According to HSE06 hybrid DFT, a (010) thin film of W2Ga2Al7 (roughly 12 angstroms thick, using the ordered phase's crystallographic axes, outermost gallium atoms replaced by lead) has a density of states within about 0.2 eV of the Fermi level of 0.338 states/eV per atom.
At the HSE06 hybrid DFT level, ScMn2Al5 [I4/mmm] shows a net magnetic moment of 0.86 μB per atom.